DFT results

[HSE06+BSE] AlLuH6 (R-3m), P = 2 GPa: refractive index at 589 nm with excitons = 2.773
[HSE06+BSE] K2NiF4-type Ca2SiO4: refractive index at 589 nm with excitons = 1.964; vs experiment: Ca2SiO4 (larnite): refractive index = 1.715 (at 589 nm, single tabulated value)
[G0W0+BSE] Zn4BeMgS6 (Cm), -1% uniaxial strain parallel to [100]: refractive index at 589 nm with excitons = 2.412
[G0W0+BSE] ordered LaBiO2I1.5Br0.5 (I4mm): refractive index at 589 nm with excitons = 2.425
[HSE06+BSE] KYbBr3 (Pm-3m): refractive index at 589 nm with excitons = 1.880
[G0W0+BSE] AlKSe2 (I-42d), P = 2 GPa: refractive index at 589 nm with excitons = 2.291
[G0W0+BSE] Mg2GaAl3O8 (R3m), +2.4% biaxial strain in the (10-10) plane: refractive index at 589 nm with excitons = 1.782
[HSE06+BSE] AsH4Br (P4/nmm), on the lattice of PH4Br: refractive index at 589 nm with excitons = 2.233
[G0W0+BSE] spinel CdAl2O4 (Fd-3m), at 4 GPa: refractive index at 589 nm with excitons = 1.857
[HSE06+BSE] Ca2GeO4 (Ama2), on the lattice of Sr2GeO4: refractive index at 589 nm with excitons = 1.911
[HSE06+BSE] NbPbBaNaO6 (F-43m): refractive index at 589 nm with excitons = 2.321
[G0W0+BSE] PbH4 (C2/c), at 2 GPa: refractive index at 589 nm with excitons = 2.048